First-principles data

r2SCAN gives an O atom (bonded to 1 In and 2 Ga; 3.04 Å from the defect) at interstitial H (charge -1; as a hydroxyl; nearest metals Zn at 2.5 Å, Ga at 2.8 Å, In at 2.9 Å, Zn at 3.0 Å and Ga at 3.1 Å) in melt-quenched amorphous InGaZnO4 (quench rate 270 K/ps) (remark: not checked against measurements; a learned potential made the glass; metals trap two of the electrons, and in HSE06 such forms are almost never as stable as charge +1; includes a lasting rearrangement of the glass; without the cell's charged background, about 0.2 eV higher per unit of positive charge; with the core hole its sign may differ) an initial-state O 1s core-level shift (CLS) from the mean O binding energy in the defect-free film of 0.00 eV and an O 1s binding energy shift without final-state effects, relative to the same atom in the absence of the defect of -0.04 eV.